Q: What does DFT (r2SCAN) give for a (100) slab of orthorhombic Rh2Pt (space group Pnma) (slab thickness = 10.8 Å)?
A: The calculated bandgap energy is 0.00 eV.